First-principles data

We ran DFT-r2SCAN on cubic spinel nickel cobaltite and found that its net spin moment is 0.29 μ_B/atom. As measured, it has a saturation moment per atom of 0.214 μB (spinel, 0 K). We ran rSCAN on orthorhombic Cr5 Fe7 Y1 [No. 44] (-2% biaxial strain in the (001) plane) (remark: doubtful) and found that its net spin moment is 0.73 μ_B/atom. We ran MS2 on a nanosheet of cobalt(II) bromide (CoBr₂) (+1.5% biaxial strain in its plane) and found that its net spin moment is 1.00 μ_B/atom. When Fe2Pt3 [R-3m] (spins alternating (11-20) planes) is calculated with DFT-PBEsol, the net spin moment is 0.00 μ_B/atom.